Compound & Functional & Remark & Result \\
\hline
monolayer Bi$_{2}$Se$_{3}$ stacked on monolayer Mo$_{0.25}$W$_{0.75}$Se$_{2}$ & HSE06 with r²SCAN's spin-orbit shift & unreliable, as it has next to no gap & calculated energy gap of Mo$_{0.25}$W$_{0.75}$Se$_{2}$ 1.74 eV; calculated energy gap of Bi$_{2}$Se$_{3}$ 0.915 eV \\
Mg(OH)2 on BiITe & HSE06 with r²SCAN's spin-orbit shift & - & calculated energy gap of BiITe 1.17 eV; calculated energy gap of Mg(OH)$_{2}$ 4.69 eV \\
PtTeSe on PbI2 & HSE06 with r²SCAN's spin-orbit shift & - & calculated energy gap of PbI$_{2}$ 2.54 eV; calculated energy gap of PtTeSe 1.13 eV \\
monolayer CaFI stacked on monolayer WTeSe & HSE06 with r²SCAN's spin-orbit shift & - & calculated energy gap of WTeSe 1.49 eV; calculated energy gap of CaFI 5.25 eV \\